First-principles data

bilayer of HfSSe (Se-Hf-S from the bottom) on GaSe midway between AbbA BaC and AbbA CbA stacking, stacking written from the bottom layer up, anion sites capitalized, lattice mismatch fully accommodated by strain by optB86b-vdW (remark: not checked against measurements; sensitive to the choice of valence shells) → E_rel (reference stacking: AbbA BaC) 7.27 meV per unit cell, interlayer distance between facing atomic planes 3.260 Å